The band of the antisymmetric Sn-H stretch of SnH3 bonded to Si (one mode per cell) at the reacting site after the step SnH4(g) → SnH3* + H* (at the two atoms of one dimer (bare Si and bare Si)) on bare silicon (001) surface with a 2×1 reconstruction (lateral cell size 2.4 nm²) was studied in rev-vdW-DF2 (remark: the product may have lower forms), where its mean internuclear distance r of the bonds taking part in the stretch equals 1.723 Å.